First-principles data

formula & case & method & remark & result \\
\hline
clean (110) facet of Cu & reaction Ru(EtCp)2 → C14H17Ru* + H* (by C-H scission; Ru(EtCp)2 = bis(ethylcyclopentadienyl)ruthenium) at a full inhibitor layer of (dimethylamino)trimethylsilane (bound by SiMe3(NMe2) → SiC5H14N* + ½ H2; 1.9 per nm²), 1.08 nm² surface unit cell & rev-vdW-DF2//r2SCAN+rVV10 & not checked against measurements & apparent barrier (transition state vs. separated reactants) 1.33 eV; reaction barrier from the adsorbed state 2.02 eV; inhibitor-induced shift in transition-state energy (inhibited minus uninhibited surface, each at its best site) 1.27 eV; reaction energy to the adsorbed products, relative to the separated reactants 0.46 eV \\
amorphous MoO3 with 4.1 OH per nm² (a model of molybdenum's native oxide) & reaction O-H* + MoO2Cl2 → O-MoO2Cl* + HCl at a full inhibitor layer of pyridine (bound by pyridine → C5H4N* + H*; 2.0 per nm²), less one molecule per cell,, 1.46 nm² cell, gas at 10 Pa & transition-state theory on r2SCAN+rVV10 & not checked against measurements; a lower path may exist; from a constrained structure, not a true saddle; its electronic state is in doubt; one patch of a glass that a learned potential made; the constraint may raise the top; with estimated vibrations & activation energy of the reaction from the adsorbed state, from the local Arrhenius slope at 400 °C 1.14 eV; log10(A / s⁻¹) for the reaction from the adsorbed state at 400 °C 13.2; common logarithm of the forward reaction rate coefficient (per second, from the adsorbed state) at 400 °C 4.7 \\